DFT results

Task: estimate the r2SCAN result for LaPtCuGa₅ in Imm2.
Answer: interband ε2 (0.5 eV) 91, interband ε2 (0.75 eV) 48, interband ε2 (1 eV) 34, interband ε2 (1.25 eV) 34, interband ε2 (1.5 eV) 30 and interband ε2 (2 eV) 27

Task: estimate the r2SCAN result for SrCa₂SiO in P4/mmm.
Answer: interband ε2 (0.5 eV) 6.1, interband ε2 (0.75 eV) 6.5, interband ε2 (1 eV) 6.7, interband ε2 (1.25 eV) 7.1, interband ε2 (1.5 eV) 7.5 and interband ε2 (2 eV) 8.0